In7Pb5 (space group Pmm2), +2.25% biaxial strain in the (001) plane, other dimensions held by HSE06 (remark: doubtful) → E(ε) − E(0) 7.628 meV atom⁻¹
RuO₄ (space group C2/c, no. 15), 6 GPa by rev-vdW-DF2 → V/N 12.3 Å³ per atom
Ni₂Mo₃Ru₃ (space group P4mm, no. 99), at the lattice parameters of W₃Mo₃Ni₂ by PBEsol → density of states within about 0.2 eV of the Fermi energy 0.794 states/eV per atom, polycrystalline shear modulus in the Voigt-Reuss-Hill approximation 107.6 GPa, Young's modulus E in the Hill approximation 274.3 GPa, second-order elastic constant C11 298.3 GPa, second-order elastic constant C12 148.4 GPa, second-order elastic constant C13 153.6 GPa
Sr₃Al₃Si₂VO₁₄ (space group P321, no. 150) by r²SCAN (remark: doubtful) → reciprocal of the direction-averaged inverse hole effective mass 2.675 m_e